DFT results

Crystal & System & Method & Remark & Thermodynamic charge-state transition energy (+2/+1) measured from the valence band top of amorphous La2O3 [eV] \\
\hline
V_O near the a-La2O3/a-SiO2 interface & 0.5 Å from interface 1 on the amorphous La2O3 side & HISS & one site in one model; a metastable level in HSE06; a nearby site is lower; a lower state of another sort isn't counted; includes a wider rearrangement of the stack; a lower structure may be missing; the same calculation in HSE06 missed its lab check & 3.95 \\